{"formula": "bare a-Al2O3 surface", "case": "Cl atom (bonded to Ti; Cl-Ti 2.24 Å) of intact adsorbed TiCl4, at a coverage of 0.90/nm²", "xc": "r2SCAN on r2SCAN+rVV10 geometries", "remark": "one small patch, and a learned potential made the glass; at best metastable, as a reacted form is lower", "Bader atomic charge q(Cl) in the electronic ground state [e]": -0.54, "atoms-in-molecules (AIM) charge on Cl with the core vacancy present and its charge counted [e]": 0.07, "Bader electrons gained by the adsorbate upon core-hole creation (overestimates the charge transfer)": 0.18}
{"formula": "hydroxylated anatase TiO2(001), with 4.7 terminal OH per nm²", "case": "Cl atom (bonded to Al; accepting an H bond from O; one of 3 alike) of intact adsorbed AlCl3, coverage 0.78 per nm²", "xc": "r2SCAN on r2SCAN+rVV10 geometries", "remark": "the real surface's full reconstruction is left out", "Bader atomic charge q(Cl) in the electronic ground state [e]": -0.79, "atoms-in-molecules (AIM) charge on Cl with the core vacancy present and its charge counted [e]": 0.03, "Bader electrons gained by the adsorbate upon core-hole creation (overestimates the charge transfer)": 0.10, "initial-state Cl 2p3/2 CLS range over like atoms (max − min) [eV]": 0.11}